First-principles data

According to rVV10, trigonal TaPdTe3S in No. 156 (remark: without LO-TO splitting) has a highest-frequency Γ mode without LO–TO splitting of 266 1/cm.
According to vdW-DF2, Sn3Se4Te2 in P-3m1 has a density of states within about 0.2 eV of the Fermi energy of 0.413 states/eV per atom.
At the r2SCAN level, orthorhombic ordered Cd0.2Hg0.2Zn0.6S in No. 44 (fixed CdHgZn3Se5 cell) shows an average nearest-neighbor distance ⟨dNN⟩ of 2.502 Å and a ⟨dNN⟩ (S site, 4-fold coordination) of 2.541 Å.
At the PBEsol level, rhombohedral Pt3Cu2 in No. 166 (under 4 GPa) (remark: without LO-TO splitting) shows a highest-frequency Γ mode without LO–TO splitting of 256 1/cm.